DFT results

With r2SCAN, we obtain for orthorhombic LaO3 in Cmcm, no. 63 a V/N of 13 A^3/atom.
Calculations on rhombohedral BiGeTe3 in R-3, no. 148 with HSE06 yield a calculated band gap Eg of 0.8 eV.